Simulation summary

| crystal | system | method | remark | direct multiphonon-emission cross section for conduction-band electron capture at 300 K, q = -4 [cm²] |
|---|---|---|---|---|
| baddeleyite-type hafnium dioxide | substitutional Rh on the Hf site, net spin 1 μB at charge -4 and 0 μB at charge -5 | r2SCAN + one-dimensional multiphonon theory with HSE06 coupling | one charge is never the lowest (negative U); the repulsion is overstated; such values missed their lab check badly, and real capture can be far faster | 2e-24 |